Simulation summary

When ScPd₄CuGa₂ in #123 is calculated with r2SCAN meta-GGA, the reflection dip wavelength λ_dip is 690 nm and the reflectivity at the dip wavelength is 43 %.
We ran HSE06 hybrid DFT on Ag₃TaSe₂S₂ in #35 and found that its calculated bandgap energy is 2.56 eV.